DFT-r2SCAN run on ZrTi4Ni2 (Cmmm) finished: DOS at the Fermi level = 1.11 per eV per atom
DFT-r2SCAN run on SrAgZnSi2 (I-4m2) finished: DOS at the Fermi level = 0.22 per eV per atom
r²SCAN+rVV10 run on Bi4AuTe7 (P-3m1) finished: DOS at the Fermi level = 0.59 per eV per atom
DFT-r2SCAN run on Zr6CuO (P-1) finished: DOS at the Fermi level = 0.77 per eV per atom
DFT-r2SCAN run on CsCo2As2 (I4/mmm) finished: DOS at the Fermi level = 0.35 per eV per atom
DFT-r2SCAN run on Ti2FeAl (P4/mmm) finished: DOS at the Fermi level = 0.62 per eV per atom
DFT-r2SCAN run on NbVMn2 (Pmma) finished: DOS at the Fermi level = 0.69 per eV per atom
DFT-r2SCAN run on YMg2Pt4Al (R-3m) finished: DOS at the Fermi level = 0.36 per eV per atom
r²SCAN+rVV10 run on Ba6Bi2NF (Fm-3m) finished: DOS at the Fermi level = 0.58 per eV per atom
DFT-r2SCAN run on Zr2V3Fe (R-3m) finished: DOS at the Fermi level = 0.80 per eV per atom
DFT-r2SCAN run on RhPd3Si2 (Pmc21) finished: DOS at the Fermi level = 0.24 per eV per atom
r²SCAN+rVV10 run on BaPtAs (I41md) finished: DOS at the Fermi level = 0.50 per eV per atom
DFT-r2SCAN run on Pt2AuIn (P4/mmm) finished: DOS at the Fermi level = 0.20 per eV per atom
DFT-r2SCAN run on Sc6AgIn5 (Cmmm) finished: DOS at the Fermi level = 0.54 per eV per atom
DFT-r2SCAN run on TaIrSi (Pnma) finished: DOS at the Fermi level = 0.17 per eV per atom
DFT-r2SCAN run on Ca2Hg (Pnma) finished: DOS at the Fermi level = 0.81 per eV per atom
DFT-r2SCAN run on VAu5 (Cmmm) finished: DOS at the Fermi level = 0.36 per eV per atom
r²SCAN+rVV10 run on La6Sb3Se2S (C2/m) finished: DOS at the Fermi level = 0.43 per eV per atom
DFT-r2SCAN run on V2RuGa (F-43m) finished: DOS at the Fermi level = 0.34 per eV per atom
r²SCAN+U+rVV10 run on Ag2CoF5 (Pbam) finished: DOS at the Fermi level = 0.58 per eV per atom
DFT-r2SCAN run on Sc3CoPt (P-1) finished: DOS at the Fermi level = 0.64 per eV per atom
DFT-r2SCAN run on Sc4ZnGaO (Cmcm) finished: DOS at the Fermi level = 0.48 per eV per atom
DFT-r2SCAN run on Ti2Mo6Al (C2/m) finished: DOS at the Fermi level = 0.68 per eV per atom
DFT-r2SCAN run on Nb3V2Si3 (P63/mcm) finished: DOS at the Fermi level = 0.69 per eV per atom